First-principles data

At the hybrid DFT (HSE06) level, a sheet of As2Si3O9 (P63/m) (1 layer) shows an EA of 1.06 eV.